Computed values

| formula | case | theory | remark | result |
|---|---|---|---|---|
| gas-phase DEA pathway of Ni(CO)3 with Ni(CO)2⁻ as the ionic fragment and CO as the neutral fragment | - | ωB97M-V//ωB97X-D3(BJ) | not checked against measurements; the double hybrid and the other functionals disagree | thermochemical threshold at 0 K 0.82 eV |
| bare Mo(110) | reaction Mo(NMe2)4 → Mo(NMe2)3* + NMe2* (Mo(NMe2)4 = tetrakis(dimethylamido)molybdenum) at a full inhibitor layer of aniline (bound by aniline → C6H6N* + ½ H2; 2.6 per nm²), less one molecule per cell,, 1.54 nm² cell, gas at 10 Pa | transition-state theory on rev-vdW-DF2//r²SCAN+rVV10 | not checked against measurements; an unconfirmed saddle; its electronic state is in doubt; the product can fall back, so it assumes a further step that takes 1 s; with estimated vibrations | base-10 logarithm of the per-site net rate in s⁻¹ at 150 °C, assuming no competing reactions -12.6; base-10 logarithm of the per-site net rate in s⁻¹ at 250 °C, assuming no competing reactions -13.5; base-10 logarithm of the per-site net rate in s⁻¹ at 350 °C, assuming no competing reactions -14.1 |
| Si3Ge in the P-4m2 structure with 2.08% substitution of Si by N (7.5×10²⁰ cm⁻³) | ordered alloy, periodic array of neutral dopants, site beside 4 Si, at the undoped r2SCAN lattice, site symmetry m, no spin-orbit coupling | r²SCAN | not checked against measurements; other states lie between the host-like edges | computed doping-induced band gap change between the host-like band edges 0.067 eV |
| gaseous Fe(NO)⁺ | triplet, cation of: nitrosyliron | r²SCAN-D4//ωB97X-D3(BJ) | - | ΔE_el(triplet → quintet) 0.75 eV |